Calculated properties

At the r2SCAN+rVV10 level, an α-In2Se3-type monolayer of Al2Te3 (uniform polarization reversal at fixed lattice, starting with the fourfold metal below and sixfold above, s is the path length over all atoms) (remark: not checked against measurements) shows an energy relative to the start at s = 2.07 Å of 126.7 meV per 5-atom cell, an energy relative to the start at s = 2.32 Å of 137.3 meV per 5-atom cell and an energy relative to the start at s = 2.61 Å of 141.9 meV per 5-atom cell.

According to G0W0@ωB97X-D3(BJ)//ωB97X-D3(BJ), gaseous GeF3Br (name: bromotrifluorogermane) (remark: not checked against measurements) has an ionisation energy of occupied level 7, counted from the highest, degenerate levels grouped of 20.4 eV, an ionisation energy of occupied level 8, counted from the highest, degenerate levels grouped of 26.1 eV and an ionisation energy of occupied level 9, counted from the highest, degenerate levels grouped of 37.5 eV.

According to DFT-r2SCAN, the $\mathrm{Zn_{Si}}$-$\mathrm{Fe_{i}}$ complex in silicon (ground-state configuration in each charge state) has a defect relaxation volume for q = 0 of 5.0 Å^3, a formation energy sensitivity to equibiaxial tensile strain in the (001) plane for the defect with charge 0, ∂E$_{form}$/∂ε of -38 meV/%, a strain derivative of the defect formation energy for uniaxial stress along [110] (tensile strain positive), charge state 0, minimum over defect orientations of -37 meV/% and a strain sensitivity of the defect formation energy under [110] uniaxial tensile stress, signed maximum over orientations (q = 0) of 0 meV/%.

At the DD-r2SCAN level, the $\mathrm{V_{O}}$-$\mathrm{V_{O}}$ complex in monoclinic hafnium oxide (O sites: CN = 4 to Hf, d$_{avg}$ = 2.20 Å, and CN = 3 to Hf, d$_{avg}$ = 2.08 Å, M = 0 μB (q = +2), 1 μB (q = +1), metastable at q = +2) (remark: the pair isn't bound at some charges; the host also self-traps holes; such values missed their lab check) shows an E$_{em}$^vert (h⁺ capture, initial q = +1) of 3.19 eV and a vertical photoionisation energy for hole release from charge state +2 of 4.89 eV.

At the r2SCAN+rVV10 with PBEsol's Born charges and ε∞ level, a perovskite cell of 8 BaTiO$_{3}$ units with co-substitution of 2 Ba by La and 2 Ti by Sc (one quasirandom supercell, unstressed, monoclinic Cm, pseudocubic a ≤ b ≤ c, single domain at T = 0 K under constant strain) (remark: this method missed its lab check; the cell is polar, so this may be a frozen ferroelectric's response) shows an average total (electronic + ionic) dielectric constant of 54.3, an ε$_{s}$ along a of 49.9, a static permittivity ε$_{b}$ of 49.9 and an ε$_{c}$(0) of 63.1.

At the optB88-vdW//rev-vdW-DF2 level, the reaction Ti(CH3CH(CH3)O)4* → Ti(CH3CH(CH3)O)3(CH3C(CH3)O)* + H* on Si-terminated C54-TiSi2(111) precovered with 13.2 H per nm² (1.82 nm² cell) (remark: the same calculation in rev-vdW-DF2 missed its lab check on clean surfaces' barriers; the layer has a lower arrangement that the search missed; the surface itself rearranges; the layer rearranges into a higher form than its reference, and a lower one may exist; the search may have missed a lower arrangement of the layer; may include a further rebuilding of the surface) shows an energy of the activated complex relative to the reactant in the gas phase of -0.40 eV and an E$_{TS}$(covered) − E$_{TS}$(clean), both relative to the gas phase of 0.55 eV.

According to DFT-r2SCAN, an Ni atom inserted into amorphous MgSiO$_{3}$ (charge state q = 0, lowest-energy site per supercell, averaged over supercells) (remark: not checked against measurements; a learned potential made the glass; the glass settled further in some cells) has an E$_{sol}$ vs. bulk Ni of 2.38 eV and a solution energy relative to an isolated Ni atom of -2.21 eV.

At the r2SCAN with a full core hole level, an O atom (neighbours Ga at 1.83 Å (which has 4 O), Ga at 1.87 Å (4 O), Zn at 2.07 Å (4 O)) in amorphous GaZnO_x (Ga/Zn = 1/1) (quenched structure 6, no defects, broadening of 1 eV, energy axis shifted so the ZnO peak matches experiment) (remark: such values missed their lab check; a learned potential made the glass) shows an O K-edge absorption onset at a cross section of 0.25 Mb of 532.72 eV, an intensity-weighted mean energy of the O K-edge absorption (528–548 eV) of 538.39 eV and an E$_{peak}$ of the O K-edge absorption (single peak) of 535.2 eV.

According to HISS, Cl on O's site in amorphous In-Zn oxide (In:Zn = 1:2) (at an O site originally bonded to Zn at 1.96 Å, Zn at 2.03 Å, In at 2.06 Å, In at 2.46 Å) (remark: a learned potential made the glass; not checked against measurements; one site in one model; one of its charges may have a lower form; the ion has left its site, so it's more like an interstitial near a neutral vacancy; includes a lasting rearrangement of the glass) has a (-/+) charge transition level below the CBM of -0.19 eV.

At the harmonic transition-state theory on rev-vdW-DF2 level, Al(C$_{2}$H$_{5}$)$_{3}$* ⟶ Al(C$_{2}$H$_{5}$)$_{2}$* + C$_{2}$H$_{5}$* on Al/Rh-terminated RhAl(110) with a CH$_{2}$CHCH$_{2}$ areal density of 3.0 per nm² (A = 1.01 nm²) (remark: this method missed its lab check on clean surfaces' barriers; it may split as it lands; the barrier may be too high, as the path starts above the reactants' lowest state; no saddle was found on the path; may be too fast, as any rise to the separated fragments isn't counted) shows a log10 of the forward rate coefficient in s⁻¹ at 200 °C of 7.7, a log10 of the forward rate coefficient in s⁻¹ at 300 °C of 8.5 and a log10 of the forward rate coefficient in s⁻¹ at 400 °C of 9.1.

At the harmonic transition-state theory on optB88-vdW//rev-vdW-DF2 level, the surface reaction Mo((CH$_{3}$)$_{3}$CN)2(N(CH$_{3}$)$_{2}$)2* -> Mo((CH$_{3}$)$_{3}$CN)2(N(CH$_{3}$)$_{2}$)* + N(CH$_{3}$)$_{2}$* on CH$_{3}$/Mo(321) at 5.4 CH$_{3}$ per nm² (A = 1.67 nm²) (remark: the same calculation in rev-vdW-DF2 missed its lab check on clean surfaces' barriers; the barrier may be far too high, as the path may not begin at the reactant's lowest pose; the saddle has no imaginary mode on a rigid slab; the layer rearranges into a higher form than its reference, and a lower one may exist; the search may have missed a lower arrangement of the layer; may be too fast, as any rise to the separated fragments isn't counted) shows a log10 of the reactive uptake coefficient at 300 °C, excluding site blocking by the layer of -4.3.

At the HSE06-D3(BJ)//r2SCAN+rVV10 level, the etch step *GeF + HF(g) → *GeF-F + H (on 1 O) (HF splitting its H-F bond; once the site has reacted with 1 HF) on clean rutile-type GeO$_{2}$(110) (in-plane cell area of 1.07 nm²) (remark: not checked against measurements; other bonds change too; sensitive to the slab's thickness) shows an energy change on forming the product from the separated reactants of 0.40 eV.